{"formula": "orthorhombic MnPt2Zn8", "sg": "#71", "xc": "HSE06", "remark": "not the ground state", "net magnetic moment [μB per atom]": 0.35}
{"formula": "triclinic Sc4BBr3Cl2", "sg": "#2", "case": "Se replacing Br (site 1 of 2), substituted fraction x = 1/9", "xc": "r2SCAN", "lattice constant a [Å]": 3.654, "lattice constant b [Å]": 7.482, "lattice constant c [Å]": 8.610, "mean distance from the doped site to its 4 nearest neighbours [Å]": 2.755, "change in volume per atom [%]": -0.912}